DFT results

Q: What does PBE+D3(BJ) give for MoVS3Se (space group P3m1) (uniaxial [1-100] strain of +1.5%)?
A: The DOS within ~0.2 eV of EF is 0.233 states/eV per atom, the spin polarization ratio near the Fermi energy is -35.26 %, the maximum spin magnetic moment on a single atom is 0.740 Bohr magnetons, the strain energy Es is 2.037 meV atom⁻¹ and the axial stress under uniaxial loading (tensile positive) is 2.603 GPa.